DFT results

At the r2SCAN + SOC + Boltzmann transport with a constant relaxation time level, CoTaSi (#62) (geometry optimized at the r²SCAN level, axis convention b < a < c) (remark: the same calculation in r2SCAN missed its lab check on Hall coefficients for a constant mean free path; the mean Hall coefficient's sign depends on the scattering that is assumed) shows an ordinary low-field Hall coefficient R_H for B ∥ a at 295 K (negative for electrons) of -36.1 ×10⁻¹⁰ m³/C, an ordinary R_H (B ∥ b, B → 0, 295 K) of 1.81 ×10⁻¹⁰ m³/C, a low-field ordinary Hall coefficient R_H at 295 K for B ∥ c of -9.05 ×10⁻¹⁰ m³/C and an orientation-averaged normal Hall coefficient at 295 K (low field, negative for n-type conduction) of -14.5 ×10⁻¹⁰ m³/C. At the r2SCAN + SOC + Boltzmann transport with a constant relaxation time level, NiLuSi2 (#63) (DFT-r2SCAN optimised structure, a_0 < c_0 < b_0) (remark: the same calculation in r2SCAN missed its lab check on Hall coefficients for a constant mean free path; a component's sign depends on the scattering that is assumed) shows an ordinary low-field Hall coefficient R_H for B ∥ a at 295 K (negative for electrons) of 3.18 ×10⁻¹⁰ m³/C, an ordinary R_H (B ∥ b, B → 0, 295 K) of -0.037 ×10⁻¹⁰ m³/C, a low-field ordinary Hall coefficient R_H at 295 K for B ∥ c of 1.96 ×10⁻¹⁰ m³/C and an orientation-averaged normal Hall coefficient at 295 K (low field, negative for n-type conduction) of 1.70 ×10⁻¹⁰ m³/C. At the HSE06 + Boltzmann transport with a constant mean free path level, Ni2SrP2 (#139) (structure optimized with r2SCAN) (remark: the same calculation in r2SCAN missed its lab check; a component's sign depends on the scattering that is assumed; so anisotropic that a polycrystal's value can lie far from the mean) shows an ordinary low-field Hall coefficient R_H for B ∥ a at 295 K (negative for electrons) of 0.043 ×10⁻¹⁰ m³/C, a low-field ordinary Hall coefficient R_H at 295 K for B ∥ c of 0.359 ×10⁻¹⁰ m³/C and an orientation-averaged normal Hall coefficient at 295 K (low field, negative for n-type conduction) of 0.148 ×10⁻¹⁰ m³/C. According to r2SCAN + SOC + Boltzmann transport with a constant relaxation time, CuLuSb2 (#129) (structure optimized with r2SCAN) (remark: the same calculation in r2SCAN missed its lab check on Hall coefficients for a constant mean free path; the mean Hall coefficient's sign depends on the scattering that is assumed; so anisotropic that a polycrystal's value can lie far from the mean) has an ordinary low-field Hall coefficient R_H for B ∥ a at 295 K (negative for electrons) of -8.43 ×10⁻¹⁰ m³/C, a low-field ordinary Hall coefficient R_H at 295 K for B ∥ c of 0.515 ×10⁻¹⁰ m³/C and an orientation-averaged normal Hall coefficient at 295 K (low field, negative for n-type conduction) of -5.45 ×10⁻¹⁰ m³/C.